SCAN run on ReAg2Cl6 (space group R-3, no. 148), 2D sheet, 2-layer finished: net spin moment = 0.33 μB per atom
r2SCAN run on LaCu2InO4 (space group P-1), Hg substituting for In, 1 in 4 finished: net magnetic moment of the simulation cell (spin only) = 1 μB, maximum local spin moment = 0.201 μB
PBE run on Ge3SeS5 (space group C2) (remark: doubtful) finished: hole eff. mass (directional harmonic avg.) = 2.321 m_0
PBEsol run on perovskite BaZrS3 (space group Pnma), (100) surface, 7.1 Å film finished: mean nearest-neighbour distance = 2.554 Å, film thickness (nucleus to nucleus) = 6.245 Å, smallest interatomic separation = 2.336 Å